Within r²SCAN on PBEsol geometries, randomly placed interstitial N atoms in NiSi [Pnma] (3.1 per 100 lattice sites) (remark: a cell changed shape, which a film might not allow) is found to have a density of states at the Fermi level of 0.27 states/(eV atom). Random vacancies on the Mo sublattice of Al$_5$Mo [R$\bar{3}$c, no. 167] (Mo-site fraction 38%, overall site fraction 6.2/100) was studied in r²SCAN on PBEsol geometries, where its density of states at the Fermi level equals 0.31 states/(eV atom). An isolated [111] nanowire with a diameter of 1.46 nm, made of PtAl [P2$_1$3, no. 198] (wire stoichiometry Al$_{49}$Pt$_{49}$, 98 atoms in the 1D unit cell) was studied in PBEsol on rescaled r²SCAN geometries, where its density of states at the Fermi level equals 0.408 states/(eV atom). Within r²SCAN on PBEsol geometries, randomly placed B atoms on Si sites in TiSi2 [Fddd] (11.9 per 100 lattice sites, or 18% of the Si sites) is found to have a density of states at the Fermi level of 0.40 states/(eV atom). Within PBEsol on rescaled r²SCAN geometries, an unsupported 5.06-nm-thick nanosheet with (110) faces, made of Cu [Fm$\bar{3}$m, no. 225] (number of atomic layers N = 40) is found to have a density of states at the Fermi level of 0.314 states/(eV atom). A free-standing 0.8 nm diameter [110] nanowire of W [Im-3m] (14 atoms per repeat) was studied in RPBE on rescaled r²SCAN geometries (remark: functionals differ widely on its moments), where its density of states at the Fermi level equals 1.24 states/(eV atom). Random substitution of molybdenum by phosphorus in Mo [Im$\bar{3}$m, no. 229] (6.0 defects per 100 lattice sites) was studied in r²SCAN on PBEsol geometries, where its density of states at the Fermi level equals 0.56 states/(eV atom). An unsupported 1.82-nm-thick nanosheet with (111) faces, made of IrAl [Pm$\bar{3}$m, no. 221] (21 atomic layers, symmetric Al termination) was studied in PBEsol on rescaled r²SCAN geometries, where its density of states at the Fermi level equals 0.213 states/(eV atom). Within r2SCAN meta-GGA, an isolated [110] nanowire with a diameter of 1.83 nm, made of RhAl [Pm$\bar{3}$m, no. 221] (wire stoichiometry Al$_{42}$Rh$_{42}$, 84 atoms in the 1D unit cell) is found to have a density of states at the Fermi level of 0.329 states/(eV atom). Within DFT (PBEsol), randomly placed Ti atoms on Al sites in Al3Ti [I4/mmm] (D022 structure, 12.0 per 100 lattice sites, or 16% of the Al sites) is found to have a density of states at the Fermi level of 0.74 states/(eV atom). Random vacancies on the Zr sublattice of ZrSi [Cmcm, no. 63] (Zr-site fraction 12%, overall site fraction 6.2/100) was studied in r²SCAN on PBEsol geometries, where its density of states at the Fermi level equals 0.40 states/(eV atom). Within r2SCAN meta-GGA, an unsupported 1.71-nm-thick nanosheet with (0001) faces, made of Ru [P6$_3$/mmc, no. 194] (8-atomic-layer slab, ordered F adsorption on the top side at a coverage of 7.9 × 10¹⁴ atoms/cm²) is found to have a density of states at the Fermi level (per atom of the conductor) of 0.897 states/(eV atom). Within RPBE on rescaled r²SCAN geometries, a free-standing 2.9 nm thick (100) film of CuAl2 [I4/mcm] (29 atomic layers, both faces Al-terminated and cut 1.09 Å above the next Al layer) is found to have a density of states at the Fermi level of 0.360 states/(eV atom). Random substitution of osmium by aluminum in Os$_2$Al$_3$ [I4/mmm, no. 139] (Os-site fraction 15%, overall site fraction 6.0/100) was studied in r²SCAN on PBEsol geometries, where its density of states at the Fermi level equals 0.27 states/(eV atom). Within LDA on PBEsol geometries, antisite disorder in IrSi [Pnma] (long-range order parameter 0.90, where 1 is ordered and 0 random) (remark: a cell changed shape, which a film might not allow) is found to have a density of states at the Fermi level of 0.31 states/(eV atom) and an energy above the perfect crystal of 0.102 eV/atom. Within PBEsol on rescaled r²SCAN geometries, a free-standing 0.75 nm thick (101) film of Mo2N [I41/amd] (12 atomic layers, both faces Mo-terminated and cut 0.94 Å above the next Mo/N layer) is found to have a density of states at the Fermi level of 0.700 states/(eV atom). A free-standing 1.17 nm thick (100) film of NbP [I41md] (7 atomic layers) was studied in PBEsol + non-self-consistent spin-orbit coupling on rescaled r²SCAN geometries (remark: functionals differ widely on its moments), where its density of states at the Fermi level equals 0.371 states/(eV atom). A free-standing 1.51 nm diameter [110] nanowire of Ag [Fm-3m] (30 atoms per repeat) was studied in RPBE on rescaled r²SCAN geometries, where its density of states at the Fermi level equals 0.354 states/(eV atom). Within r²SCAN on PBEsol geometries, randomly placed Si atoms on Ta sites in TaSi2 [P6222] (12.2 per 100 lattice sites, or 37% of the Ta sites) (remark: the lattice partly rebuilt itself on relaxing) is found to have a density of states at the Fermi level of 0.29 states/(eV atom). An unsupported 0.68-nm-thick nanosheet with (110) faces, made of MoSi$_2$ [I4/mmm, no. 139] (3-atomic-layer slab, ordered Cl adsorption on the top side at a coverage of 5.6 × 10¹⁴ atoms/cm²) was studied in RPBE on rescaled r²SCAN geometries, where its density of states at the Fermi level (per atom of the conductor) equals 0.802 states/(eV atom). Within LDA on PBEsol geometries, the amorphous phase of W$_{65}$C$_{35}$ (melt-and-quench method) (remark: some light atoms bonded to each other; a learned potential made the glass) is found to have a density of states at the Fermi level of 0.47 states/(eV atom). An unsupported 2.4-nm-thick nanosheet with (110) faces, made of CoAl [Pm$\bar{3}$m, no. 221] (number of atomic layers N = 12) was studied in DFT (PBEsol), where its density of states at the Fermi level equals 0.379 states/(eV atom). A free-standing 0.21 nm thick (100) film of Cu3Al [Pmmn] (with the a axis shorter than b, 1 atomic layer) was studied in PBEsol on rescaled r²SCAN geometries, where its density of states at the Fermi level equals 0.460 states/(eV atom). Within r2SCAN meta-GGA, an unsupported 1.14-nm-thick nanosheet with (110) faces, made of NiSi$_2$ [Fm$\bar{3}$m, no. 225] (number of atomic layers N = 6) is found to have a density of states at the Fermi level of 0.214 states/(eV atom). Within LDA on PBEsol geometries, atomic site-swapping disorder in TiSi [Pnma, no. 62] (long-range order parameter S = 0.90, with 1 fully ordered and 0 fully disordered) (remark: run without spin, though such a defect may be magnetic) is found to have a density of states at the Fermi level of 0.50 states/(eV atom) and an energy above the perfect crystal of 0.145 eV/atom. Random vacancies on the Rh sublattice of Rh$_2$Si [Pnma, no. 62] (Rh-site fraction 9%, overall site fraction 6.2/100) was studied in LDA on PBEsol geometries (remark: the perfect host distorts too), where its density of states at the Fermi level equals 0.64 states/(eV atom). A free-standing 1.12 nm thick (111) film of RuAl [Pm-3m] (13 atomic layers, both faces Al-terminated, with 6.5 H atoms/nm² adsorbed in an ordered layer on the top face) was studied in RPBE on rescaled r²SCAN geometries, where its density of states at the Fermi level (per atom of the conductor) equals 1.04 states/(eV atom). Random substitution of tantalum by phosphorus in Ta [Im$\bar{3}$m, no. 229] (3.0 defects per 100 lattice sites) was studied in r²SCAN on PBEsol geometries, where its density of states at the Fermi level equals 1.1 states/(eV atom). An unsupported 0.66-nm-thick nanosheet with (100) faces, made of TaP [I4$_1$md, no. 109] (number of atomic layers N = 4) was studied in PBEsol on rescaled r²SCAN geometries, where its density of states at the Fermi level equals 0.464 states/(eV atom). Random substitution of carbon by hydrogen in WC [P$\bar{6}$m2, no. 187] (C-site fraction 24%, overall site fraction 11.8/100) was studied in DFT (PBEsol) (remark: not fully relaxed), where its density of states at the Fermi level equals 0.35 states/(eV atom). An isolated [110] nanowire with a diameter of 1.21 nm, made of TiN [Fm$\bar{3}$m, no. 225] (wire stoichiometry Ti$_{18}$N$_{18}$, 36 atoms in the 1D unit cell) was studied in r2SCAN meta-GGA (remark: magnetic here, unlike the bulk, perhaps spuriously), where its density of states at the Fermi level equals 0.225 states/(eV atom). Within LDA on PBEsol geometries, randomly placed interstitial O atoms in Al3Sc [Pm-3m] (2.9 per 100 lattice sites) is found to have a density of states at the Fermi level of 0.34 states/(eV atom).